Computed values

At the r²SCAN+rVV10 level, a shorted capacitor of polar (Pca21) HfO2 (001) between Mo(110) electrodes (8 cation planes thick, bcc Mo strained to fit the film, abrupt single-domain model, polarization counted from cubic fluorite, with 1/2 O added and 1/2 H added for each outermost cation at its top interface, polarized toward the top interface, at the interface that the polarization points away from) (remark: not checked against measurements) shows a density of atomic contacts across the interface between film-side O and electrode-side Mo of 19.1 per nm², a length of the shortest contact between oxygen in the film and molybdenum in the electrode of 2.07 Å, a mean interfacial bond length between film O and electrode Mo of 2.19 Å, a density of atomic contacts across the interface between film-side Hf and electrode-side Mo of 28.0 per nm², a length of the shortest contact between hafnium in the film and molybdenum in the electrode of 2.93 Å and a mean interfacial bond length between film Hf and electrode Mo of 3.42 Å.